Calculated properties

When a Hf atom (in C12H14Hf; bonded to 10 C, and to 2 O of the surface) of the adsorbed product of the step O-H* + O-Hf(MeCp)2(OMe)* → (O)2Hf(MeCp)2* + MeOH (earlier: Hf(MeCp)2Me(OMe) binds at O-H and loses Me as CH4) on amorphous SiO2 with 4.1 OH per nm² (coverage 0.69 per nm²) is calculated with r²SCAN ΔSCF on r²SCAN+rVV10 geometries (remark: its lab check passed, but had no case like this; one small patch, and a learned potential made the glass; the surface is metastable, as it has a lower form; its calibration, in a metal, may not carry over; the product may have lower forms; less sure for a transition metal in a compound), the Hf 4f7/2 XPS peak position on a binding-energy scale zeroed at the adsorbate-free surface's vacuum level and calibrated with one measured line is 21.97 eV.

When an O atom (bonded to 2 In, 1 Ga and 1 Zn; to 1 In, 1 Ga and 1 Zn without the defect; 2.89 Å from the defect) at interstitial H (charge -1; as H on metal; nearest metals Zn at 1.6 Å, Zn at 1.7 Å, Zn at 2.5 Å, Zn at 2.9 Å and Zn at 3.1 Å) in a-InGaZnO4 at a low density of 5.53 g/cm³ is calculated with r²SCAN (remark: such values missed their lab check; a learned potential made the glass; usually not the lowest form at this charge; includes a lasting rearrangement of the glass), the oxygen-17 quadrupolar coupling C_Q is 2.72 MHz and the asymmetry parameter η of the electric field gradient tensor is 0.76.